formula & method & remark & log10 of the backward rate constant in site⁻¹ s⁻¹ at 300 °C and unit coverages \\
\hline
the reaction Al(CH3)3Cl* + Rh(PF3)2* → Rh(CH3)(PF3)2* + Al(CH3)2Cl* on Al/Rh-terminated RhAl(110) & harmonic transition-state theory on RPBE//rev-vdW-DF2 & only an estimate, as no saddle converged; further bonds break past the saddle & -0.9 \\
dissociation of adsorbed MoOI$_{3}$ into adsorbed MoOI$_{2}$ and I on Mo(321) & harmonic transition-state theory on RPBE//rev-vdW-DF2 & a bond is so stretched that an adsorbate may be little more than its pieces; the barrier may be too low, as DFT didn't follow the whole path & 2.5 \\
Al(CH3)3* + RuCl4* → Al(CH3)3Cl* + RuCl3* on Ru(0001) & harmonic transition-state theory on optB88-vdW//rev-vdW-DF2 & the same calculation in rev-vdW-DF2 missed its lab check on barriers; a bond is so stretched that an adsorbate may be little more than its pieces; only an estimate, as no saddle converged & 7.8 \\
the reaction CH3C* → CH3* + C* on Al/Co-terminated CoAl(110) & harmonic transition-state theory on r2SCAN+rVV10//rev-vdW-DF2 & the same calculation in rev-vdW-DF2 missed its lab check on barriers; a lower minimum than the products' lies just after the saddle; the slab's lower magnetic state isn't used & 3.2 \\